{"formula": "MnFe5CoGe", "sg": "Pm", "xc": "MACE-MPA-0 (machine-learned potential)", "bulk modulus [GPa]": 169}